Simulation summary

V3Ni (space group Pm-3n), W substituting for Ni, 1 in 8 | OFR2 | near-Fermi-level density of states (DOS, window half-width ≈ 0.4 eV) 1.204 states/eV per atom
Ba₂Mg₂Ga (space group C2/c, no. 15) | r²SCAN | near-Fermi-level density of states (DOS, window half-width ≈ 0.4 eV) 0.626 states/eV per atom
MgPt6Bi (space group P4/mmm), neutral Bi-on-Pt antisite (next to 4 Bi and 8 Pt), 32-atom cell | r2SCAN+D3(BJ) | near-Fermi-level density of states (DOS, window half-width ≈ 0.4 eV) 0.561 states/eV per atom
Ca2MgGa3Al4 (space group P-4m2) | HSE12 | near-Fermi-level density of states (DOS, window half-width ≈ 0.4 eV) 0.198 states/eV per atom